Task: estimate the TPSS result for monoclinic HfTaO₄ in P2₁/c (remark: doubtful).
Answer: density of states within about 0.4 eV of the Fermi level 0.464 states/eV per atom

Task: estimate the PW91 result for trigonal Au₂CuInSn in P3m1.
Answer: density of states within about 0.2 eV of the Fermi level 0.324 states/eV per atom

Q: What does PET-OMat-S (machine-learned potential) give for cubic MnCd₃O₄ in Pm-3m (remark: not the ground state)?
A: The bulk modulus is 128 GPa.

Q: What does PBE give for tetragonal AlNbO₄ in P-4m2 (fixed ScNbO₄ cell)?
A: The lowest optical phonon at the zone centre (negative if imaginary) is 42.08 cm⁻¹.